DFT results

According to rSCAN, gamma-Si3N4 (#227) (at 4 GPa) (remark: doubtful: it includes the strain energy of another functional's geometry) has an enthalpy relative to the I-43d structure of 32.47 meV/atom.